crystal  symmetry  case  theory  remark  result
MnCo3 intermetallic  R-3m, No. 166  -  HISS  -  volume 13 Å³ per atom
As2 B4 P3 Sb1  R3m, No. 160  6 GPa  PBEsol  -  volume 14 Å³ per atom
Br1 Cs2 I1 O8  I-4m2, No. 119  (001) plane strained biaxially by +0.5%  r2SCAN+D3(BJ)-ATM  -  lowest optical phonon at the zone centre (negative if imaginary) -44.67 cm⁻¹; mean electronic relative permittivity 2.479; long-wavelength refractive index (mean over directions) 1.575; birefringence (extraordinary less ordinary index) -0.006
cobalt aluminum germanide Co5Al4Ge  P4/mmm, No. 123  +1% [001] uniaxial strain  MACE-MPA-0 (machine-learned potential)  -  energy relative to the unstrained cell 0.716 meV/atom; uniaxial stress, positive in tension 1.923 GPa
ordered W0.5Mo2.5Pt  P-4m2, No. 115  -  rSCAN  -  calculated band gap 0.0 eV
lutetium monosilicide (LuSi)  Cmcm, No. 63  -  vdW-DF2  without LO-TO splitting  top optical phonon 306 cm⁻¹
gallium aluminum antimonide Ga2AlSb3  C2221, No. 20  -  evGW0@PBEsol  -  calculated smallest direct gap 1.187 eV
Ga2 Se2 Te1  I41md, No. 109  (110) plane strained biaxially by -3%  HSE06  without LO-TO splitting  top optical phonon 292 cm⁻¹
TaCu2Al intermetallic  P4/mmm, No. 123  -  HSE06  -  energy of formation 0.0 eV per atom
gold mercury gallium telluride AuHg2GaTe4  I-42m, No. 121  -  PBEsol  -  volume 32 Å³ per atom
BaAuSn intermetallic  Imm2, No. 44  -  PET-OMat-S (machine-learned potential)  -  energy of formation -0.7 eV per atom
GaAu2Cu9 intermetallic  P-3m1, No. 164  -  PBEsol  -  energy of formation -0.1 eV per atom